Q: What does GFN1-xTB (tight binding) give for W4S3Se5 (P3m1) (+2.25% uniaxial strain along [0001])?
A: The electron effective mass is 0.79 mₑ.

Task: estimate the GGA-PBEsol result for ZnCdGaSc3O8 (#160) (same cell size and shape as ZnCdGaAl3O8).
Answer: electron effective mass 0.38 mₑ

Task: estimate the GGA-PBEsol result for Ga2AlN3 (#156) ((0001) plane strained biaxially by +1%).
Answer: electron effective mass 0.20 mₑ

Task: estimate the mBJ result for Sn2GeSiO8 (#12).
Answer: electron effective mass 0.28 mₑ

Task: estimate the r²SCAN result for La2LuAlO6 (C2/m) (-3.6% uniaxial strain along [010]).
Answer: electron effective mass 1.15 mₑ

Task: estimate the r²SCAN result for Sn2Ge2SeTe3 (#8) (uniaxial [001] strain of +1.5%, laterally clamped) (remark: doubtful).
Answer: electron effective mass 0.18 mₑ

Q: What does r2SCAN+D3(BJ) give for WMo3S4Se4 (#156) ((0001) plane strained biaxially by -2%)?
A: The electron effective mass is 0.58 mₑ.

Q: What does DFT-LDA give for WMo3O12 (#6) ((001) plane strained biaxially by +1%)?
A: The electron effective mass is 1.05 mₑ.